Calculated properties

We ran r²SCAN on an In atom (bonded to 5 O; 3.83 Å from the defect) at an O vacancy holding two H (charge 0; as two H on metals; the missing O was bonded to 1 Ga and 2 Zn; nearest metals Zn at 1.7 Å, Ga at 2.2 Å, Zn at 2.6 Å, Zn at 3.3 Å and Ga at 3.7 Å) in reduced-density amorphous InGaZnO₄ (ρ = 5.53 g cm⁻³) (remark: not checked against measurements; a learned potential made the glass; includes a lasting rearrangement of the glass; with the core hole its sign may differ) and found that its ΔEB(In 1s, initial state) with respect to the pristine-film In average is -0.11 eV and its initial-state contribution to the In 1s binding energy shift, referenced to the same atom with no defect present is 0.03 eV.